formula, symmetry, system, theory, remark, surface energy σ [J/m2]
SrYCuSe3, P21/m, "(010) surface, 8.1 Å film", PET-OMat-S (machine-learned potential), -, 0.61
Hf2CSe, P63/mmc, "(11-20) surface, 5.1 Å film", PET-MAD-S 1.6 (machine-learned potential), -, 2.18
Hf5TiN5(100) slab, #12, film thickness 9.4 Å, optB88-vdW, doubtful: it includes the strain energy of another functional's geometry, 3.14
CrMo2CN2(11-20) slab, #187, film thickness 4.2 Å, BLYP, doubtful: it includes the strain energy of another functional's geometry, 2.19
Pt3Sn4(001) slab, #12, film thickness 10.8 Å, mBEEF, doubtful: it includes the strain energy of another functional's geometry, 0.80
Ti4InGeN2(11-20) slab, #187, film thickness 4.5 Å, PET-OMAD-S (machine-learned potential), -, 2.01
K2IrO4(001) slab, #12, film thickness 5.8 Å, LDA, doubtful: it includes the strain energy of another functional's geometry, 0.52
PbCd4Te5(100) slab, #44, film thickness 9.2 Å, LDA, doubtful: it includes the strain energy of another functional's geometry, 0.31